Computed values

formula; space group; functional; result
Hf₆NZr₂; Fm3̄m; DFT-r2SCAN; "interband ε2 (0.5 eV) 38; interband ε2 (0.75 eV) 31; interband ε2 (1 eV) 46; interband ε2 (1.25 eV) 44; interband ε2 (1.5 eV) 28; interband ε2 (2 eV) 19"
CaCo₄Ge₆; I4̄2m; DFT-r2SCAN; "interband ε2 (3 eV) 20; interband ε2 (5 eV) 13"
GaGe₃Sr; P2₁/m; DFT-r2SCAN; "interband ε2 (3 eV) 18; interband ε2 (5 eV) 8.5"
KNpS3; Pm-3m; r2SCAN+rVV10; "interband ε2 (0.5 eV) 10; interband ε2 (0.75 eV) 9.7; interband ε2 (1 eV) 4.8; interband ε2 (1.25 eV) 3.8; interband ε2 (1.5 eV) 4.6; interband ε2 (2 eV) 5.1"